First-principles data

| Compound | Space group | Functional | Highest polar longitudinal frequency [cm-1] |
|---|---|---|---|
| orthorhombic perovskite sodium magnesium trifluoride | - | DFT-r2SCAN | 596 |
| Ge₃Sb₂O₉ | P6₃/m | r2SCAN and r2SCAN+rVV10 | 928 |
| Ba₂Cu₂US₅ (barium copper uranium sulfide) | C2/m | r2SCAN and HSE06 | 342 |
| Tl₂PbCu(NO₂)₆ | Fmmm | r2SCAN and HSE06 | 1386 |
| Ag₂Nb₄O₁₁ (silver niobium oxide) | Cc | DFT-r2SCAN | 884 |
| PON | I212121 | DFT-r2SCAN | 1466 |
| scheelite-type sodium technetate(VII) | - | DFT-r2SCAN | 966 |
| KLaPdO3 | C2/m | DFT-r2SCAN | 689 |
| TmCuB₅O₁₀ | Ibam | r2SCAN and HSE06 | 1555 |
| Cs₂B₁₂H₁₂ (cesium closo-dodecaborate) | Fm-3 | DFT-r2SCAN | 2570 |
| CuNi₂AsO₆ | R3 | r2SCAN+U and HSE06 | 699 |
| CaP₂ (calcium phosphide) | P2₁/c | DFT-r2SCAN | 439 |
| Cs₂AgVS₄ (cesium silver vanadium sulfide) | Fddd | r2SCAN and r2SCAN+rVV10 | 479 |
| SmOCl (samarium oxide chloride) | P4/nmm | DFT-r2SCAN | 563 |
| SrAl₂O₄ (strontium monoaluminate) | C2 | DFT-r2SCAN | 946 |
| MgP₂ (magnesium phosphide) | P4₃2₁2 | DFT-r2SCAN | 466 |
| SiO₂ (silicon(IV) oxide) | C222 | DFT-r2SCAN | 1277 |
| BaSnV₂O₈ (barium tin vanadium oxide) | C2/m | DFT-r2SCAN | 993 |
| YSnF7 | P21/c | DFT-r2SCAN | 652 |
| CrTiF₆ (chromium titanium fluoride) | P-1 | r2SCAN+U and HSE06 | 711 |
| EuCrTeO₆ | P-31c | PBEsol+U | 711 |
| RbLiO | Pnma | DFT-r2SCAN | 681 |
| Ba3P4 | Fdd2 | r2SCAN and r2SCAN+rVV10 | 406 |
| MgCd₃O₄ (magnesium cadmium oxide) | P-43m | DFT-r2SCAN | 554 |
| cubic tricesium antimonide | - | r2SCAN and r2SCAN+rVV10 | 94 |
| BaIn₂Te₂S₂ | Cccm | r2SCAN and r2SCAN+rVV10 | 311 |
| AuIn₅Te₈ (gold indium telluride) | C2 | r2SCAN and r2SCAN+rVV10 | 188 |
| MgTa₂S₄ (magnesium tantalum sulfide) | Imm2 | DFT-r2SCAN | 414 |
| Sr₂Bi₂O₂S₃ | C2/m | DFT-r2SCAN | 599 |
| BaGa2Ge2O8 | C2/c | DFT-r2SCAN | 931 |
| BiS₂ (bismuth disulfide) | P2₁ | r2SCAN and r2SCAN+rVV10 | 488 |
| La₄O₄SeS₂ | Amm2 | DFT-r2SCAN | 515 |